Simulation summary

rev-vdW-DF2 gives an adlayer of dmbd on Ru(0001) (1.02 nm² cell, dmbd: 2,3-dimethylbutadiene) (remark: not checked against measurements; a forced packing, past saturation) a ΔE_ads per adsorbate (mean, 3.9 nm^-2, negative = exothermic) of -0.79 eV.
B3LYP-D4/C-PCM predicts that the first transition state in the aqueous cleavage of the Si-N bond of Si(NH2)2F-NHSiH3 (a cluster model of silicon nitride) by H2SO4 (3 further explicit waters, etchant at 1 mol/L, its parts already together, associative path; at this point: Si-O forms) has a Si–N(leaving group) distance of 1.683 angstrom, a modulus of the imaginary frequency ωi of 59 1/cm, a d(Si–O) of the forming bond of 2.958 angstrom and a ∠(incoming group···central atom–leaving group) of 80 deg.
ωB97X-D3(BJ) gives gaseous Al(iBu)3 (name: triisobutylaluminium (TIBA)) a zero-point vibrational energy of 9.966 eV.
r²SCAN+rVV10 predicts that layered hexagonal AlN (constrained planar) with 33.3% of the cations replaced by Sc in complete columns along the c axis (stress-free, Al32Sc16N48 cell) has a unit-cell parameter a of 3.419 angstrom and a c lattice parameter of 4.318 angstrom.